Simulation summary

a-HfO<sub>2</sub> with an OH site density of 6.7 sites/nm², (cyclopentadienyl)tris(dimethylamido)hafnium adsorbed on a full inhibitor layer of ethanethiol (bound by EtSH + OH* → C2H5S* + H2O; 3.3 per nm²), less one molecule per cell,, in-plane cell area 1.19 nm²
functional: rev-vdW-DF2//r2SCAN+rVV10
remark: not checked against measurements; one patch of a glass that a learned potential made
molecular ΔE<sub>ads</sub> (negative for binding): -1.08 eV

dissociation of adsorbed (CH<sub>3</sub>)<sub>3</sub>CNH<sub>2</sub> to adsorbed CH<sub>3</sub>C(CH<sub>3</sub>)CH<sub>3</sub> and NH<sub>2</sub> on N-terminated ε-TaN(10-11)
functional: RPBE//rev-vdW-DF2
remark: further bonds break past the saddle
reaction barrier measured from the adsorbed reactant: 1.23 eV
apparent activation energy relative to the gas-phase reactant: 0.17 eV

Zr (No. 194), prismatic edge ⟨a⟩ dislocation, Burgers vector b = 1/3⟨11-20⟩, ξ ∥ [0001], glide plane (1-100), periodic dipole array, core–core distance 25 Å
functional: DFT-PBEsol
remark: not checked against measurements; includes a splitting whose width the cell sets
core energy for a core radius of one Burgers vector: 0.265 eV/Å

the gas-phase reaction SeH2 → SeH + H
functional: a collision-limit estimate on ωB97M-V//PBE0-D3(BJ)
remark: not checked against measurements
log10 of the upper-bound first-order rate constant (s⁻¹) in the high-pressure limit at 200 °C: -19.7
log10 of the upper-bound first-order rate constant (s⁻¹) in the high-pressure limit at 300 °C: -13.5
log10 of the upper-bound first-order rate constant (s⁻¹) in the high-pressure limit at 400 °C: -9.1

Sr2Au6Zn3 (R-3c), r2SCAN structure
functional: r2SCAN with spin–orbit coupling + Boltzmann transport with a constant relaxation time
remark: the same calculation in r2SCAN missed its lab check on Hall coefficients for a constant mean free path; the mean Hall coefficient's sign depends on the scattering that is assumed
ordinary R<sub>H</sub> (B ∥ a, B → 0, 295 K): -2.11 ×10⁻¹⁰ m³/C
ordinary weak-field Hall coefficient at 295 K with the field along the c axis (negative for electron-like carriers): 0.900 ×10⁻¹⁰ m³/C
orientationally averaged weak-field ordinary Hall coefficient at 295 K: -1.11 ×10⁻¹⁰ m³/C

O(2×2)/Ru(0001) surface with hcp-site O at 1/4 ML coverage, Hf atom (in C6H18HfN3; bonded to 3 N, and to O and 2 Ru of the surface) of the adsorbed product of the step Hf(NMe2)4 → Hf(NMe2)3* + NMe2*, 0.99 nm⁻² coverage
functional: PBEsol ΔSCF on r2SCAN+rVV10 geometries
remark: not checked against measurements; the product may have lower forms; less sure for a transition metal in a compound
core-level Hf 4f7/2 binding-energy shift (relative to Hf bonded to 4 N in gaseous Hf(NMe2)4, after adding the adsorbate-free surface's work function): 0.24 eV

low-density amorphous structure of InGaZnO<sub>4</sub> at 5.24 grams per cubic centimetre, Zn atom (bonded to 4 O; to 3 O without the defect; 3.75 Å from the defect) at interstitial H (charge -1; as H on metal; nearest metals Ga at 1.5 Å, Ga at 2.8 Å, Zn at 3.0 Å, Ga at 3.1 Å and Zn at 3.7 Å)
functional: DFT-r2SCAN
remark: such values missed their lab check; a learned potential made the glass; usually not the lowest form at this charge
zinc-67 quadrupolar coupling C_Q: 47.9 MHz
quadrupolar asymmetry: 0.26

Ta_6/Si(100)-p(2×2), clean, asymmetric dimers, most stable configuration found, no reaction with the surface
functional: DFT-PBEsol
remark: the same calculation in r2SCAN+rVV10 missed its lab check; may include a change of the surface itself; an atom lies within the surface; a larger cell may hold a lower, longer shape; rests on an intact structure that is metastable against reacting with the surface; the flat form isn't level
island binding energy per atom with respect to well-separated adatoms (> 0 if bound): 0.43 eV
energy to remove one atom from the cluster as an isolated adatom: 1.07 eV

cyclo[C(CHCH<sub>3</sub>)CCHCHCH]_ads → cyclo[C(CCH<sub>3</sub>)CCHCHCH]_ads + H_ads at the Ni/Si-terminated NiSi(111) surface
functional: r2SCAN+rVV10//rev-vdW-DF2
remark: the same calculation in rev-vdW-DF2 missed its lab check
reaction barrier measured from the adsorbed reactant: 1.26 eV

EtOH adsorbed on amorphous SiO2 with 4.1 Si-CH3 per nm², molecular adsorption, coverage 0.69 nm⁻²
functional: ωB97M-V//r2SCAN+rVV10
remark: not checked against measurements; one small patch, and a learned potential made the glass
ΔE<sub>ads</sub> (negative means binding): -0.54 eV

3-monolayer-thick WSe<sub>2</sub> film stacked AbA/BcB/CbC from bottom to top, sites labeled bottom to top, uppercase for anions and lowercase for cations
functional: DFT (LDA)
remark: not checked against measurements
Δz between the facing atomic planes of layers 1 and 2 (bottom layer = 1): 3.083 Å
Δz between the facing atomic planes of layers 2 and 3 (bottom layer = 1): 3.066 Å

Hf<sub>0.5</sub>Zr<sub>0.5</sub>O<sub>2</sub>:Ca (3.12 cat%) in the monoclinic P21/c phase with compensating V_O on 1.56% of sites, polar-phase (001) in-plane lattice, ε<sub>∥</sub> = +2%, this phase in its lowest-energy epitaxial orientation, single quasirandom Zr<sub>16</sub>Hf<sub>15</sub>CaO<sub>63</sub> supercell
functional: r2SCAN+rVV10
effective coordination number of O: 3.4
average bond length of O: 2.134 Å

the gas-phase dissociative electron attachment e⁻ + ClOF → ClF⁻ + O
functional: B2GP-PLYP-D3(BJ)//ωB97X-D3(BJ)
remark: not checked against measurements
thermochemical onset at 0 K: -0.80 eV

Ti-terminated L10 TiAl(001) with a flat, clean surface, primitive surface cell
functional: r2SCAN + Boltzmann transport
remark: this method missed its lab check on pure metals; a lower electronic state was found but not used
drift-momentum loss fraction 1 − p on electron scattering (specular = 0): 0.019
dρ/d(1/t) per surface in the thick-film limit: 0.23 μΩ cm nm
diffuse fraction (1 − p) for the unrelaxed atomic positions, 0 for mirror-like reflection: 0.024
fully diffuse value of one surface's contribution to (ρ − ρ<sub>0</sub>)d in a thick film: 12.13 μΩ cm nm

gas-phase reaction Si(OCH3)3(CH2CH2CH3) + Si(OH)(NH2)3 → Si(NH2)3(OSi(OCH3)2(CH2CH2CH3)) + CH3OH, second reactant: a molecular model of a silanol on nitride; surface modeled: silicon nitride
functional: r2SCAN-D4//ωB97X-D3(BJ)
remark: not checked against measurements
Δ‡H at 298 K (singlet PES, referenced to separated reactants): 62.0 kJ mol⁻¹

CH<sub>3</sub>CH(CH<sub>3</sub>)OH(ads) → CH<sub>3</sub>C(CH<sub>3</sub>)OH(ads) + H(ads) on the Ir(111) surface
functional: rev-vdW-DF2
C-H separation at the saddle point for the dissociating bond: 1.86 Å
transition-state imaginary-mode wavenumber with immobile slab atoms, sign dropped: 616 1/cm
net Bader charge of the adsorbate at the transition state: 0.27 e
zero-point energy correction to the forward activation energy: -0.18 eV